PtSe2 monolayer on a polar single-layer CuGaP2Se6 substrate, PtSe2 on the polar layer's Cu-free face, √3×√3 on 1×1 cells twisted by 30°, polar layer strained to fit with its dipole pointing away from the interface / rev-vdW-DF2 (remark: not checked against measurements) / top of the PtSe2 valence band referred to the vacuum level under the polar layer -5.330 eV / ΔEC (PtSe2 − polar layer) 0.761 eV / conduction band minimum of PtSe2 relative to the vacuum level below the polar layer -4.086 eV